{"formula": "TiN(100) with Ag in place of one Ti atom 2.2 Å below the surface", "xc": "RPBE on rescaled rev-vdW-DF2 geometries", "remark": "the same calculation in rev-vdW-DF2 missed its lab check on pure metals; run without spin, though it may be magnetic", "substitution energy of Ag for Ti relative to bulk Ag and bulk Ti [eV]": 6.17, "segregation energy relative to the equivalent site 4.2 Å below the surface (negative if this site is favored) [eV]": -0.36}
{"formula": "adsorbed AlH2I → adsorbed AlHI + adsorbed H on θ-CuAl2(101) with Al/Cu termination", "xc": "r2SCAN+rVV10//rev-vdW-DF2", "remark": "the same calculation in rev-vdW-DF2 missed its lab check", "barrier height from the adsorbed reactant to the transition state [eV]": 0.10, "transition-state energy referenced to the vapour-phase reactant [eV]": -1.72}
{"formula": "W at the Hf site near the interface of a-HfO2 on ML WS2", "case": "site in the amorphous HfO2 film, 2.2 Å off interface 1, CN = 7 (O)", "xc": "TASK", "remark": "one site in one model; one charge is only metastable; not converged with the cell's size; its depth differs with its charge; the same calculation in HSE06 missed its lab check", "ε(+2/+1) − E_VBM (monolayer WS2) [eV]": 1.89}
{"formula": "a-InZnO (In:Zn = 1:1)", "case": "O atom (bonded to 3 In and 1 Zn; 2.14 Å from the defect) at an O vacancy (charge +2; the missing O was bonded to 3 In and 1 Zn; nearest metals In at 2.0 Å, Zn at 2.2 Å, In at 2.4 Å, In at 2.5 Å and In at 3.5 Å)", "xc": "DFT (r2SCAN)", "remark": "such values missed their lab check; a learned potential made the glass", "electric quadrupole coupling constant C_Q of the O-17 nucleus [MHz]": -3.29, "EFG asymmetry parameter η": 0.77}
{"formula": "amorphous Ga2O3", "case": "O atom (bonded to 3 Ga; 2.69 Å from the defect) at an O vacancy holding one H (charge +1; as H on metal; the missing O was bonded to 3 Ga; nearest metals Ga at 1.6 Å, Ga at 2.8 Å, Ga at 3.0 Å, Ga at 3.1 Å and Ga at 3.3 Å)", "xc": "DFT (r2SCAN)", "remark": "such values missed their lab check; a learned potential made the glass", "electric quadrupole coupling constant C_Q of the O-17 nucleus [MHz]": 5.67, "EFG asymmetry parameter η": 0.28}
{"formula": "outward diffusion of nitrogen at the Si-terminated hexagonal MoSi2(10-11) surface", "case": "4 N adatoms per cell (5.6 per nm²), the least tightly bound one going from its lowest-energy absorbed state 2.15–4.3 Å deep to the lowest-energy one up to 2.15 Å deep, the rest staying on the surface", "xc": "r2SCAN+rVV10 on rescaled rev-vdW-DF2 geometries", "remark": "not checked against measurements; the layer reconstructs the surface, and other reconstructions may be lower; a lower route may have been missed", "overall activation energy (no ZPE) [eV]": 0.77}
{"formula": "α-Al2O3", "case": "Al_i center, spin state with total moment 1 μB for defect charge +2 and 0 μB for defect charge +1", "xc": "HISS", "remark": "one charge is never the lowest (negative U); such values missed their lab check", "full width at half maximum of the emission band at 0 K for hole capture at charge +1 [eV]": 0.87}
{"formula": "alpha-quartz GeO2", "sg": "P3121", "case": "F on O's site next to Y on Ge's site, in its lowest form at each charge", "xc": "DD-r2SCAN", "remark": "not checked against measurements", "defect relaxation volume in charge state -2 at E_F = E_VBM [Å^3]": 23.7, "relaxation volume in charge state -2 with the Fermi level at the conduction band minimum [Å^3]": 8.6, "dE_f/dε_∥ ((001) biaxial strain, tension positive, charge state -2, E_F = E_VBM) [meV/%]": -99, "strain sensitivity of the defect formation energy under [100] uniaxial tensile stress, signed minimum over orientations (q = -2, Fermi level at VBM) [meV/%]": -69, "formation energy change per unit tensile strain under [100] uniaxial stress, highest value over orientations, q = -2, E_F at the valence band maximum [meV/%]": 5}
{"formula": "H-terminated Si(110) (apart from the reaction site)", "case": "band of the bend of SiH bonded to three Si (4 modes per cell) at the reacting site before the step Br* + H* → HBr(g) (at two bonded surface atoms (Ge-Br and Ge-H)), A_cell = 1.3 nm²", "xc": "rev-vdW-DF2", "remark": "not checked against measurements", "IR band intensity per simulation cell (electric field along the surface normal) [km/mol]": 2.0}
{"formula": "amorphous InGaZnO_x (In/Ga/Zn molar ratio 1/3/2)", "case": "Ga atom (bonded to 4 O; 3.95 Å from the defect) at interstitial H (charge -1; as a hydroxyl; nearest metals Zn at 2.6 Å, Zn at 2.7 Å, Ga at 2.7 Å, In at 2.8 Å and Ga at 2.9 Å)", "xc": "LAK on r2SCAN geometries", "remark": "such values missed their lab check; a learned potential made the glass; metals trap two of the electrons, and in HSE06 such forms are almost never as stable as charge +1", "⁷¹Ga quadrupole coupling constant (C_Q) [MHz]": 17.5}
{"formula": "hexagonal GaN", "case": "Fe_Ga-Sn_Ga, most stable configuration of each charge state", "xc": "hybrid DFT (HSE06)", "remark": "not checked against measurements", "defect relaxation volume in charge state +1 at E_F = E_VBM [Å^3]": 7.6, "relaxation volume in charge state +1 with the Fermi level at the conduction band minimum [Å^3]": 13.7, "dE_f/dε_∥ ((001) biaxial strain, tension positive, charge state +1, E_F = E_VBM) [meV/%]": -179, "strain sensitivity of the defect formation energy under [100] uniaxial tensile stress, signed minimum over orientations (q = +1, Fermi level at VBM) [meV/%]": -61, "formation energy change per unit tensile strain under [100] uniaxial stress, highest value over orientations, q = +1, E_F at the valence band maximum [meV/%]": -60}
{"formula": "ZrB2", "sg": "P6/mmm", "case": "AlB2 structure, under uniaxial tensile stress along [2-1-10]", "xc": "RPBE", "remark": "past the first instability in r2SCAN", "Cauchy stress at 27.5% tensile strain [GPa]": 55.9, "Cauchy stress at 30% tensile strain [GPa]": 55.4, "Cauchy stress at 32.5% tensile strain [GPa]": 54.1}
{"formula": "hydroxylated (101) surface of α-cristobalite SiO2, 4.9 OH nm⁻², all single silanols", "case": "reaction O-VCl3* + H2O + H2O → O-VCl2(OH)* + HCl + H2O (co-reactant's ligand exchange; following O-H* + VCl4 → O-VCl3* + HCl; the grafted V is bonded to one O and one OH of the surface), lateral cell area of 1.63 nm²", "xc": "HSE06-D3(BJ)//r2SCAN+rVV10", "remark": "not checked against measurements", "binding energy of both co-adsorbed molecules before reaction, negative if bound [eV]": -1.58, "reaction energy with both reactants and products at infinite separation [eV]": 0.06, "pre-desorption reaction energy, from separated reactants to adsorbed products [eV]": -0.67, "total desorption energy of the two gaseous products [eV]": 0.74}
{"formula": "clean monoclinic ZrO2(-111) surface", "case": "surface Zr atom (bonded to 6 O, and to Cl of the adsorbate; 0.8 Å below the adsorbate-free surface's top heavy atom; one of 3 alike) beside the adsorbed product of the step SiCl3* → SiCl2* + Cl* (earlier: Si2Cl6 dissociates at its bond to SiCl3; SiCl3 = trichlorosilyl), surface concentration Γ = 0.75 nm⁻²", "xc": "PBEsol ΔSCF on r2SCAN+rVV10 geometries", "remark": "its lab check passed, but had no case like this; the product may have lower forms; less sure for a transition metal in a compound", "Zr 3d5/2 binding energy shift relative to the substrate peak [eV]": -0.12}
{"formula": "zinc-blende GaAs", "case": "Se_As-v_Ga, charge -1, spin 1/2, about Cs symmetry, nucleus: Ga with 4 As at 2.43 to 2.47 Å, 2.43 Å from the atom with the most spin, mean of 2 alike", "xc": "PBEsol on HSE06 geometries", "remark": "probably depends on the cell's size", "spin density integrated over the atom's Voronoi cell [electrons]": 0.009}
{"formula": "amorphous InGaZnO_x (In/Ga/Zn molar ratio 2/1/3)", "case": "O atom (bonded to 2 In and 2 Zn; 3.04 Å from the defect) at an O vacancy (charge 0; the missing O was bonded to 2 In and 2 Zn; nearest metals Zn at 1.4 Å, In at 1.8 Å, Zn at 1.9 Å, In at 2.5 Å and In at 3.5 Å)", "xc": "LAK on r2SCAN geometries", "remark": "such values missed their lab check; a learned potential made the glass", "electric quadrupole coupling constant C_Q of the O-17 nucleus [MHz]": 3.01}
{"formula": "adsorbate-free Mo(110)", "case": "band of the wag of H bonded to Mo and Si (one mode per cell) at the reacting site before the step Cl* + SiH3* → SiH3Cl (earlier: SiH3Cl dissociates at its bond to Cl), A_cell = 1.1 nm²", "xc": "r2SCAN+rVV10", "remark": "such values missed their lab check in r2SCAN+rVV10", "harmonic frequency ω [cm-1]": 352, "harmonic frequency of the deuterated isotopologue (D replacing H) [cm-1]": 253}
{"formula": "the reaction 26 HfSi(s) + Hf(N(CH3)2)3Cp(g) → 13 HfSi2(s) + 11 HfC(s) + 3 HfN(s) + 23/2 H2(g)", "xc": "RPBE//rev-vdW-DF2", "remark": "this method missed its lab check, putting depositions too far uphill", "reaction energy (electronic) [eV]": -3.20, "reaction free energy ΔG(T = 200 °C, p_i = 1 bar for each gas) [eV]": -11.70, "reaction free energy ΔG(T = 300 °C, p_i = 1 bar for each gas) [eV]": -12.86, "reaction free energy ΔG(T = 400 °C, p_i = 1 bar for each gas) [eV]": -14.07}
{"formula": "bare rutile SnO2(110)", "case": "ordered monolayer of the phosphonic acid C10H6F17O3P (R-PO(OH)2 → RPO3H* + H*, R = 1H,1H,2H,2H-perfluorodecyl, H* on a surface anion), 2.33 molecules per square nanometre, with 1 in the computational cell", "xc": "r2SCAN+rVV10 on rev-vdW-DF2 geometries", "remark": "this kind of calculation missed its lab check; sensitive to the slab's thickness; such changes were mostly too negative; protons moved, so the layer isn't quite the equation's product", "change in work function after coating, taken as the vacuum-level step with band bending neglected [eV]": -0.01}
{"formula": "wurtzite AlN", "sg": "P63mc", "case": "Hf_Al-Li_Al, charge 0, spin 1/2, about C1 symmetry, nucleus: Al with 4 N at 1.87 to 1.89 Å, 1.89 Å from the atom with the most spin, the lower in isotropic coupling's size of 2 such", "xc": "DD-PBE0 on HSE06 geometries", "remark": "the isotropic part lacks core polarization", "isotropic ²⁷Al HFCC [MHz]": -27.5, "²⁷Al dipolar hyperfine coupling b (A_∥ = a_iso + 2b) [MHz]": 1.15}
{"formula": "Cu", "sg": "Fm-3m", "case": "cleavage through a sheet of S on Cu sites in the (111) plane, 6.03 S per nm² or 1 per 3 primitive cells of the plane, neutral cell, cut between atomic planes 2.06 Å apart", "xc": "RPBE on rescaled r2SCAN geometries", "remark": "not checked against measurements", "change in rigid work of separation per S atom relative to the pure crystal [eV]": -1.18, "maximum traction under rigid separation (estimated at the r2SCAN peak-traction opening) [GPa]": 9.88, "peak traction change Δσ_max/σ_max,0 relative to the pure crystal (estimated at the r²SCAN peak opening) [%]": -42.9}
{"formula": "luzonite Ga3AlAs4", "sg": "P-43m", "case": "Pt on Ga's site, an ordered alloy", "xc": "DFT (r2SCAN)", "Bader charge on Pt for defect charge state q = +2 [e]": -0.30}
{"formula": "the reactant complex of the gas-phase protolysis Ru(acac)2(CO)2 + CH3CH(CH3)OH → Ru(CH3CH(CH3)O)(acac)(CO)2 + Hacac", "case": "singlet; Hacac: acetylacetone (enol), acac: acetylacetonate", "xc": "r2SCAN-D4//ωB97X-D3(BJ)", "remark": "not checked against measurements", "enthalpy minus the summed enthalpies of the isolated reactants, all at 298 K [kJ mol⁻¹]": -32.6}
{"formula": "In_P near the Al2O3/InP(001) interface with In termination of the InP", "case": "1.1 Å into the InP from interface 2, the lower cation-terminated (001) face of InP against Al2O3, at a site bonded to 4 In", "xc": "hybrid DFT (HSE06)", "remark": "one site in one model; includes a wider rearrangement of the stack; this method missed its lab check", "(+4/+2) charge transition level above the VBM of InP [eV]": 0.11, "E_CBM(InP) − ε(+4/+2) [eV]": 1.21, "ε(+4/+2) − E_VBM, a-Al2O3 [eV]": 1.41, "conduction band minimum of amorphous Al2O3 minus the (+4/+2) charge transition level [eV]": 4.03, "(+2/0) charge transition level above the VBM of InP [eV]": 0.92, "E_CBM(InP) − ε(+2/0) [eV]": 0.40}